{"compound": "Hf2InRh3", "space_group": "No. 123", "method": "r²SCAN", "mean interband ε″ (800–2500 nm)": 21}
{"compound": "AuPt2Sr2", "space_group": "No. 15", "method": "r²SCAN", "mean interband ε″ (800–2500 nm)": 23}
{"compound": "BiTeY", "space_group": "No. 139", "method": "r2SCAN+rVV10", "mean interband ε″ (800–2500 nm)": 6.9}
{"compound": "GeMnRu", "space_group": "No. 189", "method": "r²SCAN", "mean interband ε″ (800–2500 nm)": 15}
{"compound": "AlC2GeMn4", "space_group": "No. 187", "method": "r²SCAN", "mean interband ε″ (800–2500 nm)": 28}
{"compound": "Cu2PdPt", "space_group": "No. 160", "method": "r²SCAN", "mean interband ε″ (800–2500 nm)": 33}
{"compound": "B2Co2La2N3Y", "space_group": "No. 139", "method": "r²SCAN", "mean interband ε″ (800–2500 nm)": 9.3}
{"compound": "PPtSe4", "space_group": "No. 12", "method": "r2SCAN+rVV10", "mean interband ε″ (800–2500 nm)": 7.7}
{"compound": "HfRhIr2", "space_group": "P4/mmm", "method": "r²SCAN", "mean interband ε″ (800–2500 nm)": 36}
{"compound": "LaPdPt", "space_group": "No. 63", "method": "r²SCAN", "mean interband ε″ (800–2500 nm)": 27}
{"compound": "HoRuSi", "space_group": "No. 62", "method": "r²SCAN", "mean interband ε″ (800–2500 nm)": 27}
{"compound": "Mn2NbV", "space_group": "No. 123", "method": "r²SCAN", "mean interband ε″ (800–2500 nm)": 26}